Computed values

transition-state theory on rev-vdW-DF2//r²SCAN+rVV10 gives the reaction AlMe3 → AlC2H6* + CH3* (AlMe3 = trimethylaluminium) on amorphous SiO$_{2}$ with 4.1 OH per 100 Å² of surface (surface cell area 1.45 nm², p = 10 Pa) (remark: this method missed its lab check on sticking probabilities; one patch of a glass that a learned potential made; the slab has a lower form; with estimated vibrations) a log10 of the net rate per site in s⁻¹, ignoring competing reactions (150 °C) of -22.3, a log10 of the net rate per site in s⁻¹, ignoring competing reactions (250 °C) of -18.2, a log10 of the net rate per site in s⁻¹, ignoring competing reactions (350 °C) of -15.5 and a log10 of the net rate per site in s⁻¹, ignoring competing reactions (450 °C) of -13.4. LAK on r²SCAN geometries predicts that an In atom (bonded to 5 O and 1 H; to 6 O without the defect; 1.89 Å from the defect) at an O vacancy holding two H (charge +2; as one H on metal and a hydroxyl; the missing O was bonded to 1 In and 3 Zn; nearest metals Zn at 1.8 Å, In at 2.0 Å, Zn at 2.4 Å, Zn at 2.4 Å and In at 3.6 Å) in In-Ga-Zn oxide (amorphous, 5:1:6 metal atomic ratio) (remark: such values missed their lab check, which had only other elements; a learned potential made the glass; includes a lasting rearrangement of the glass) has a quadrupole coupling C_Q of ¹¹⁵In of 103 MHz. optB88-vdW//rev-vdW-DF2 gives the reaction TiCl4* + SiH3* → TiCl3* + SiH3Cl* on Si-terminated C49-TiSi2(021) (axes a < c < b) (remark: the same calculation in rev-vdW-DF2 missed its lab check; a lower minimum lies just before the saddle; DFT didn't follow the whole path) an activation barrier from the separately adsorbed reactants of 0.86 eV. r²SCAN gives an O atom (bonded to 2 In and 1 Ga; 3.82 Å from the defect) at interstitial H (charge -1; as a hydroxyl; nearest metals Zn at 2.3 Å, Zn at 2.6 Å, In at 2.9 Å, In at 3.0 Å and In at 3.3 Å) in low-density amorphous structure of InGaZnO$_{4}$ at 5.24 grams per cubic centimetre (remark: not checked against measurements; a learned potential made the glass; metals trap two of the electrons, and in HSE06 such forms are almost never as stable as charge +1; without the cell's charged background, about 0.2 eV higher per unit of positive charge; with the core hole its sign may differ) an initial-state O 1s binding-energy shift (relative to its element's mean in the defect-free film) of -0.61 eV and an initial-state O 1s binding-energy shift (relative to the same atom without the defect) of 0.07 eV.